the gas-phase ligand exchange Rh(EtCp)(cod) + AlH3 → RhH(cod) + AlH2(EtCp) (cod: 1,5-cyclooctadiene) was studied in transition-state theory with Eckart tunneling on ωB97M-V//ωB97X-D3(BJ) (remark: not checked against measurements; in ωB97M-V at 300 °C it's limited by the products' separation, so only an upper bound; one step's saddle wasn't found in DFT), where its log10 of the reaction probability per collision (100 °C, high-pressure limit) equals -14.7, its log10 of the reaction probability per collision (200 °C, high-pressure limit) equals -11.0, its log10 of the reaction probability per collision (300 °C, high-pressure limit) equals -8.5 and its log10 of the reaction probability per collision (400 °C, high-pressure limit) equals -6.9.
Ar bound to the O vacancy in RuO2 (ruthenium oxide) (P4_2/mnm, tetragonal) (Ar coordinated by 3 Ru and 9 O) was studied in DFT (r2SCAN) (remark: run without spin, though r2SCAN would give the crystal moments; rough, from a coarse k-mesh), where its relaxation volume equals 12.0 Å³.
Within r2SCAN on HSE06 geometries, the Al_{La}–Al_{La} pair in hexagonal lanthanum(III) oxide (P-3m1, trigonal) (charge +1, spin 1/2, about C1 symmetry, nucleus: La with 7 O at 2.31 to 2.75 Å, 2.75 Å from the atom with the most spin) is found to have a net spin on the atom (in its Voronoi cell) of 0.008 electrons.
Within r2SCAN ΔSCF, the F_{O}–Ga_{Zr} pair in baddeleyite (zirconium oxide) (charge -2, on the O site with 3 Zr at 2.05 to 2.16 Å, atom: Zr with 6 O at 2.05 to 2.25 Å and 1 F at 2.21 Å, 2.2 Å from the defect) (remark: such values missed their lab check, which had only other elements) is found to have an initial-state part of the Zr 3d shift (relative to the perfect crystal) of -0.22 eV.
interstitially dissolved oxygen just under the stepped (211) face of iridium (weakest-bound O at 15.1 atoms/nm² (11/cell), most stable site at 2.15–4.3 Å depth, others still adsorbed) was studied in r2SCAN+rVV10 on rescaled rev-vdW-DF2 geometries (remark: the same calculation in rev-vdW-DF2 missed its lab check on pure metals), where its energy relative to O on the surface equals 2.03 eV.
the fragmentation of adsorbed SiH2Cl2 into adsorbed SiH2Cl and one chlorine adatom on the Si-terminated (112) face of tetragonal WSi2 with silicon predeposited at an areal density of 14.5 atoms/nm² (cell cross-section 1.24 nm^2) was studied in harmonic transition-state theory on RPBE//rev-vdW-DF2 (remark: the surface itself rearranges; the layer rearranges into a lower form than its reference; the search may have missed a lower arrangement of the layer), where its log10 of the backward rate constant in s⁻¹ (300 °C, per site at unit coverages) equals -3.6 and its log10 of the reaction probability per collision from the gas (300 °C) equals -9.2.
Within DFT (r2SCAN), H at an interstitial site in amorphous In-Ti oxide (In:Ti = 5:1 at. ratio) (q = +1, O–H group with O–In = 2.23, 2.29, 2.39 Å and H···O = 1.97 Å to the next O) (remark: a learned potential made the glass; this method's wavenumbers just missed their lab check) is found to have a harmonic O-H stretch wavenumber of 3618 cm-1, a O-H bond length of 0.972 Å and a Bader charge of H of 0.59 e.
The point defect P_{Si} in sinoite (disilicon dinitride oxide) (spin state with total moment 1 μB for defect charge 0 and 0 μB for defect charge -1) was studied in DFT (r2SCAN) (remark: one charge is never the lowest (negative U); it has rearranged away from the named sites; such values missed their lab check), where its relaxation energy (charge 0, from the geometry of charge -1) equals 2.33 eV and its relaxation energy (charge -1, from the geometry of charge 0) equals 2.35 eV.
Within r2SCAN with semicore states, an O atom (bonded to 2 In and 1 Ga at 1.87 to 2.10 Å) (the higher in coupling of 2 such) in a-In-Ga-O (cation ratio In:Ga = 2:1) (defect-free, melt-quenched sample 6) (remark: such values missed their lab check; a learned potential made the glass) is found to have a quadrupole coupling C_Q of ¹⁷O of 4.63 MHz.
The band of the scissor of AsH2 bonded to Si (one mode per cell) at the reacting site after the step AsH3(g) → AsH2* + H* (at an adatom and the nearest rest atom (bare Si and bare Si)) on clean Si(111)-2×2 with adatoms (supercell cross-section 1.5 nm²) was studied in r2SCAN+rVV10 (remark: the product may have lower forms), where its harmonic wavenumber equals 973 cm-1 and its harmonic wavenumber with D in place of H equals 693 cm-1.
Within B2GP-PLYP-D3(BJ)//ωB97X-D3(BJ), electron-impact cracking of Cr(CO)4(NH3) gas to Cr(CO)3(NH3)⁺ + CO + 2e⁻ (remark: not checked against measurements; a ground state's spin is unsure) is found to have a thermochemical threshold energy at 0 K of 8.90 eV.
Within PBEsol on HSE06 geometries, the Al_{B}–Be_{B} pair in h-boron nitride (P6_3/mmc, hexagonal) (defect charge 0, spin quantum number S = 1/2, quasi-C1 symmetry, lattice fixed at experiment) is found to have a net spin on all the Al atoms of 0.01 electrons, a net spin on all the B atoms of 0.04 electrons, a net spin on all the Be atoms of 0.01 electrons and a net spin on all the N atoms of 0.94 electrons.
The point defect Cu_{Zn} in ordered Mg0.5Zn0.5O (Pmc2_1, orthorhombic) (chemically ordered alloy) was studied in r2SCAN with HSE06 band edges (remark: such peaks were too low in GaN; this method missed its lab check on levels), where its emission peak if radiative (electron capture at charge +1) equals 2.01 eV.
Within r2SCAN ΔSCF on r2SCAN+rVV10 geometries, a Zn atom (in C2H5Zn; bonded to C, and to 3 S of the surface) of the adsorbed product of the step S-H* + ZnEt2 → S-ZnEt* + C2H6 on zinc-blende ZnS(110) at 1 ML H2S (one per top Zn), a third of it split into SH and H (θ = 0.82 nm⁻²) (remark: not checked against measurements; the surface is metastable, as it has a lower form; the product may have lower forms) is found to have a core-level Zn 2p3/2 binding-energy shift (relative to Zn bonded to 2 C in gaseous ZnEt2) of -2.51 eV, an initial-state part of the Zn 2p3/2 shift (relative to Zn bonded to 2 C in gaseous ZnEt2) of -0.78 eV and a final-state (screening) part of the Zn 2p3/2 shift (relative to Zn bonded to 2 C in gaseous ZnEt2) of -1.73 eV.
The etch step Cl(g) → Cl (on its neighbour Si), with none of the surface's bonds parted (the first reaction of Cl• near the Si-Si back bond of (*Ge)(*GeCl)(*Si)SiCl) on Si0.5Ge0.5(100)(2×1) with one Cl per dimer atom (1.22 nm^2 surface supercell) was studied in RPBE//r2SCAN+rVV10 (remark: r2SCAN+rVV10 missed its lab check on barriers; another bond may react more easily; its electronic state is in doubt; one random arrangement of the alloy; semilocal DFT tends to lower or remove radicals' barriers; the etchant has already bound at the start; the saddle may be that of another motion; without the halogen atom's spin-orbit coupling), where its transition-state energy (relative to the separated reactants) equals -0.95 eV.
A Zn atom (neighbours O at 1.93, 1.95 and 1.99 Å; nearest metal Zn at 2.89 Å; 1.74 Å from the defect) at an O vacancy with one H 3.2 Å away (charge 0; as H on metal; the missing O was bonded to 2 Ga and 1 Zn; the metals nearest to the vacant site are Ga at 1.6 Å, Zn at 1.7 Å, Zn at 2.6 Å, Ga at 3.1 Å and Ga at 3.2 Å) in a-Ga-Zn-O (cation ratio Ga:Zn = 1:1) was studied in LAK on r2SCAN geometries (remark: a learned potential made the glass; this form is never the stable one in HSE06), where its net s spin on the atom (in its PAW sphere) equals 0.025 electrons, its net p spin on the atom (in its PAW sphere) equals 0.040 electrons and its net d spin on the atom (in its PAW sphere) equals 0.016 electrons.
Within DFT (r2SCAN), an O atom (bonded to 1 In and 2 Ga; 3.84 Å from the defect) at an O vacancy (charge 0; the missing O was bonded to 1 In and 3 Ga; nearest metals Ga at 1.5 Å, Ga at 2.0 Å, Ga at 2.4 Å, In at 2.5 Å and Ga at 3.2 Å) in amorphous phase of In-Ga-Zn-O with 1:4:1 cation stoichiometry (remark: such values missed their lab check; a learned potential made the glass) is found to have a quadrupole coupling C_Q of ¹⁷O of 4.10 MHz and a field-gradient asymmetry η of 0.84.
Al(CH3)3Cl adsorbed on Ni(111) was studied in rev-vdW-DF2 (remark: a bond is so stretched that an adsorbate may be little more than its pieces), where its shortest bond from adsorbate Al to surface Ni equals 2.35 Å, its shortest bond from adsorbate C to surface Ni equals 2.06 Å, its shortest bond from adsorbate H to surface Ni equals 1.74 Å, its shortest bond from adsorbate Cl to surface Ni equals 2.38 Å, its C-H bond length within the adsorbate equals 1.16 Å and its Al-C bond length within the adsorbate equals 1.96 Å.
The O knock-on in InGaZnO4 (indium gallium zinc oxide) (layered, Ga/Zn-ordered structure, axes b < a < c, bonded to 3 In and 1 Zn, 182-atom cell at 0 K, kicked along [0.54 -0.85 1], 38° from pointing at a bonded neighbour, on a line that passes 0.7 Å from the O atom 4.7 Å ahead) was studied in r2SCAN molecular dynamics (remark: not checked against measurements), where its energy stored in the relaxed damage (after a recoil of 18.8 eV) equals 6.06 eV and its energy stored in the relaxed damage (after a recoil of 20.6 eV) equals 6.03 eV.
Within DFT (r2SCAN), chromium replacing germanium at the Shockley partial of 30° character in Ge (germanium) (Fd-3m, cubic) (Burgers vector 1/6⟨112⟩, line along ⟨110⟩, glide plane (111), core structure: glide set, with its core atoms paired along the line, one defect per 16.1 Å of line) (remark: not checked against measurements) is found to have a transition level above the bulk valence band (0/-1, in the bulk) of 0.32 eV.
Within TASK on r2SCAN+rVV10 geometries, (0001)-oriented wurtzite Al0.67Sc0.33N between shorted (111)-oriented platinum electrodes (8 cation planes thick, ordered alloy with zigzag chains of the rarer cation, fcc Pt strained to fit the film, abrupt single-domain model, with Nb in place of the metal of the electrode's first plane at its top interface, at the top electrode) (remark: the same calculation in r2SCAN+rVV10 missed its lab check; an electrode reconstructed; includes any change in the interface's bonding) is found to have a change in the electron barrier on polarization switching (pointing away from the electrode minus toward it) of -0.92 eV.
Within optB88-vdW//rev-vdW-DF2, the splitting of SiH3CH3* into CH3* and SiH3* on the silicon-terminated (110) face of Mo3Si already carrying 7.4 adsorbed bromine atoms per square nanometer (cell cross-section 1.35 nm^2) (remark: the same calculation in rev-vdW-DF2 missed its lab check on clean surfaces' barriers) is found to have an activation barrier from the adsorbed reactant of 1.56 eV and an energy of the transition state relative to the gas-phase reactant of 1.24 eV.
Within r2SCAN+rVV10, a free-standing (-111) film of 6 cation layers cut from monoclinic (P21/c) ZrO2 (bare, doped with 1 Ta for Zr and 1 N for O per 44 Å² cell, dopants in the outermost cation layer) (remark: not checked against measurements; the k-mesh can miss a band edge) is found to have an ionisation energy (face near the dopants) of 6.64 eV, an ionisation energy (far face) of 6.84 eV, an electron affinity (face near the dopants) of 2.80 eV, an electron affinity (far face) of 3.00 eV and a calculated band gap (counting any surface states) of 3.8 eV.
Within TASK on r2SCAN+rVV10 geometries, a shorted capacitor of polar (Pca21) Hf0.5Zr0.5O2 (001) between RuAl(110) electrodes (8 cation planes thick, ordered alloy, CsCl-type RuAl strained to fit the film, abrupt single-domain model, polarization counted from cubic fluorite, with 1 O added for each outermost cation at its top interface, polarized toward the top interface) (remark: not checked against measurements) is found to have an out-of-plane electric field in the film (negative if it opposes the polarization) of -0.6 MV/cm.
Within RPBE on r2SCAN geometries, Ge migration by the interstitial mechanism in NbB2 (P6/mmm) (remark: not checked against measurements; a lower path may be missing) is found to have a migration barrier (within the (001) plane) of 3.21 eV, a upper bound on the migration barrier (in all three dimensions) of 3.55 eV, a solution energy at the highest saddle (against bulk Ge) of 12.39 eV and a migration barrier as a true interstitial, never resting on a host atom's site of 0.44 eV.
Within HISS, Ga-site Al near the a-Al2O3/a-InGaZnO4 interface (within a-InGaZnO4, 0.3 Å beyond interface 2, first shell of 5 O) (remark: one site in one model; involves a charge at which the stack's own anions bond to each other; not converged with the cell's size; the same calculation in HSE06 missed its lab check) is found to have a transition level above valence band of amorphous InGaZnO4 (+2/0) of 2.08 eV.
Within DFT (r2SCAN), the point defect Au_{Os} in OsAl (Pm-3m, cubic) (remark: not checked against measurements) is found to have a solution energy (against bulk Au and bulk Os) of -0.27 eV.
the aqueous oxidation of the Si-Si bond of SiH3-SiH3 (a cluster model of silicon) by H2O2 (1 further explicit water, etchant at 1 mol/L, one-step oxidation) was studied in PBE0-D3(BJ)/SMD//B3LYP-D4 (remark: this method missed its lab check; the change with temperature is unreliable), where its log10 of the Eyring rate per bond in s⁻¹ (80 °C, 1 mol/L of etchant) equals -7.8.
Within harmonic transition-state theory on r2SCAN+rVV10//rev-vdW-DF2, the SiH2N(CH3)2–H bond-breaking step SiH3N(CH3)2* → SiH2N(CH3)2* + H* on Si-terminated NiSi2(111) with 1.7 PF3 nm⁻² preadsorbed (cell cross-section 1.15 nm^2) (remark: the same calculation in rev-vdW-DF2 missed its lab check on clean surfaces' barriers; the barrier may be too high, as the path starts above the reactants' lowest state; the saddle has no imaginary mode on a rigid slab; any barrier to entering the layer is left out; may be too fast, as any rise to the separated fragments isn't counted) is found to have a log10 of the reaction probability per collision from the gas (300 °C, if the layer doesn't block it) of 0.0.
Within harmonic transition-state theory on optB88-vdW//rev-vdW-DF2, H loss from adsorbed (CH3)3CNH2 to give (CH3)3CNH* and H* on Mo(110) after preadsorption of 2.3 C5H5 per nm² (cell cross-section 1.75 nm^2) (remark: the same calculation in rev-vdW-DF2 missed its lab check on clean surfaces' barriers; may be too fast, as any rise to the separated fragments isn't counted) is found to have a log10 of the forward rate constant in s⁻¹ (200 °C) of 6.5, a log10 of the forward rate constant in s⁻¹ (300 °C) of 7.7 and a log10 of the forward rate constant in s⁻¹ (400 °C) of 8.5.
The point defect In_{Al} in RhAl (rhodium aluminide) (Pm-3m, cubic) was studied in optB86b-vdW on r2SCAN geometries (remark: not checked against measurements), where its solution energy (against bulk In and bulk Al) equals 1.93 eV.
The B_{Si}–Cu_{i} pair in quartz (silicon dioxide) (P3_221, trigonal) (M_tot = 1 μ_B at q = -1, M_tot = 0 μ_B at q = -2, metastable state at q = -2) was studied in DFT (r2SCAN) (remark: one charge is never the lowest (negative U); such values missed their lab check), where its emission width at 0 K (hole capture at charge -2) equals 0.64 eV.